Task: estimate the WC result for NaCu₃ZrTeSeS₂ (No. 8) (remark: doubtful: it includes the strain energy of another functional's geometry).
Answer: formation energy -0.68 eV per atom

Q: What does EAM (force field) give for intermetallic Pt₃Cu₄ (No. 12)?
A: The volume is 12.5 Å³ per atom.

Q: What does r2SCAN give for the (100) face of MgGa₂GeN₄ (No. 121) (11.4 Å thick film)?
A: The surface energy is 3.33 J/m².

Q: What does r2SCAN+SOC give for Al on the Si site (AlSi) (next to 3 C and 1 Ge) in SnSi₃C₂Ge₂ (No. 156) (substitution level 1/12)?
A: The density of states within about 0.4 eV of the Fermi level is 0.072 states/eV per atom.

Q: What does MACE-MPA-0 (machine-learned potential) give for the (11-20) face of intermetallic PdNi₅ (No. 164) (7.6 Å thick film)?
A: The surface energy is 2.36 J/m².

Q: What does PET-OMat-S (machine-learned potential) give for a neutral N-site vacancy (VN) in Ti₄AlAsN₂ (No. 187) (32-atom cell, chemical potentials of the pure elements)?
A: The formation energy is 4.17 eV.

Q: What does HSE06 give for intermetallic NiPd₂Fe (No. 123)?
A: The density of states within about 0.4 eV of the Fermi level is 0.411 states/eV per atom, the spin polarisation near the Fermi level is -55.87 % and the largest spin moment on one atom is 3.701 μB.

Q: What does r2SCAN give for the (11-20) surface of InAlAsSb (R3m) (4.3 Å film)?
A: The electron affinity is 3.57 eV.

Task: estimate the HSE06 result for the (11-20) face of tungsten molybdenum aluminum nitride (WMo₂AlN₄) (No. 156) (5.9 Å thick film).
Answer: calculated smallest direct gap 0.533 eV

Task: estimate the HSE03 result for intermetallic NbCoAl (No. 107).
Answer: density of states within about 0.4 eV of the Fermi level 0.375 states/eV per atom, spin polarisation near the Fermi level -10.44 % and largest spin moment on one atom 1.715 μB

Q: What does r2SCAN give for intermetallic Sc₄Pt₂AgCu (No. 166)?
A: The density of states within about 0.4 eV of the Fermi level is 0.631 states/eV per atom.

Task: estimate the r2SCAN+rVV10 result for intermetallic Sc₂NiGa (No. 123).
Answer: calculated band gap 0.00 eV

Task: estimate the PBEsol result for a (11-20) film of CdInSbSe (about 9 Å thick (on the ordered crystal's own axes)).
Answer: electron affinity 4.00 eV

Q: What does LDA give for In on the Ga site (InGa) in intermetallic Ti₂Ru₃Ga (No. 164) (substitution level 1/6)?
A: The density of states within about 0.4 eV of the Fermi level is 0.588 states/eV per atom.

Task: estimate the PBEsol result for the (11-20) face of intermetallic Ag₄Al₃ (No. 160) (4.4 Å thick film).
Answer: work function 4.43 eV

Task: estimate the r2SCAN+SOC result for the (001) face of intermetallic CrAl₄ (No. 87) (10.3 Å thick film).
Answer: net magnetic moment 0.54 μB per atom

Task: estimate the SevenNet-l3i5 (machine-learned potential) result for a neutral S-site vacancy (VS) (next to 2 Mo and 1 Ta) in a sheet of tantalum molybdenum sulfide (TaMo₂S₆) (27-atom cell, chemical potentials of the pure elements).
Answer: formation energy 2.16 eV

Q: What does SCAN give for a neutral Sn interstitial (Snᵢ) in Mg₄SnSiO₈ (No. 156) (42-atom cell, chemical potentials of the pure elements) (remark: doubtful: it includes the strain energy of another functional's geometry)?
A: The formation energy is 3.19 eV.

Task: estimate the HSE06 result for a neutral W-on-Ta antisite in TaW6Al (P4/mmm) (32-atom cell).
Answer: density of states within about 0.4 eV of the Fermi level 0.541 states/eV per atom

Q: What does r2SCAN give for intermetallic BaCaPt (No. 129)?
A: The lattice constant a is 4.812 Å, the lattice constant c is 8.116 Å, the density is 6.584 g/cm³, the mean distance to the nearest neighbour is 3.119 Å and the shortest distance between two atoms is 2.995 Å.

Task: estimate the r2SCAN result for Mn substituting for Si (site 1 of 7) in 21R-SiC (R3m) (14.3% Mn).
Answer: net spin moment of the cell 2.951 μB and largest spin moment on one atom 2.751 μB

Task: estimate the LDA result for a 2D sheet of Sb₃Se₄ (No. 166) (thickness 1 layer).
Answer: formation energy -0.12 eV per atom

Task: estimate the PBEsol result for Sb substituting for Ca in CaB4O7 (Pmn21) (1 in 4).
Answer: substitution energy 7.40 eV

Task: estimate the r2SCAN result for Br on the O site (BrO) (site 2 of 3) in tungsten aluminum oxide (WAlO₄) (No. 12) (substitution level 1/24) (remark: doubtful: two programs disagree under PBEsol).
Answer: calculated widest gap near the Fermi level 0.972 eV

Task: estimate the revTPSS result for copper nickel selenide (Cu₃NiSe₄) (No. 215).
Answer: density of states within about 0.4 eV of the Fermi level 0.828 states/eV per atom

Q: What does optB86b-vdW give for a 2D sheet of GeP (No. 166) (thickness 1 layer)?
A: The electron affinity is 4.58 eV.

Task: estimate the BLYP result for Fe on the Al site (FeAl) (next to 8 Al and 4 W) in intermetallic W₄PtCuAl₁₀ (No. 139) (with 5% iron).
Answer: density of states within about 0.4 eV of the Fermi level 0.469 states/eV per atom, spin polarisation near the Fermi level -6.42 %, net spin moment of the cell 4.068 μB and largest spin moment on one atom 2.694 μB

Task: estimate the PBEsol result for Rb₂TeBr₄I₂ (No. 87).
Answer: volume 37.1 Å³ per atom

Task: estimate the r2SCAN result for the (101) face of intermetallic ZrCr₂Al₄ (No. 139) (7.9 Å thick film).
Answer: surface energy 1.77 J/m²

Q: What does LAK give for intermetallic TiPtIn (No. 189)?
A: The net magnetic moment is 0.16 μB per atom.

Q: What does HSE06 give for the (101) face of scandium tin oxide (Sc₃SnO) (No. 127) (12.7 Å thick film)?
A: The calculated band gap is 0.00 eV.

Q: What does HSE06 give for a neutral S vacancy (next to 1 Cd, 1 Mg and 2 Zn) in Mg2CdZn3S6 (Cm) (48-atom cell)?
A: The calculated widest gap near the Fermi level is 3.058 eV and the calculated gap between filled and empty levels is 3.058 eV.